With DFT (r2SCAN), we obtain for Mn3Ni7 intermetallic (C2/m) a formation energy of -0.18 eV/atom.